We ran DFT-PBEsol on rhombohedral Mo1 N4 Nb1 Ti2 (R3m, rhombohedral) and found that its E_f is -1.36 eV atom⁻¹. When triclinic C5H9NSe3S (P1, triclinic) is calculated with optB86b-vdW, the average electron effective mass is 1.83 m0. We ran vdW-DF-cx on monoclinic Hg1 Ir1 S4 (P2/m, monoclinic) and found that its calculated energy band gap is 0.00 eV. When tetragonal Al5 Ni2 Pt1 (I4/mmm, tetragonal) is calculated with DFT-r2SCAN, the E_f is -0.60 eV atom⁻¹.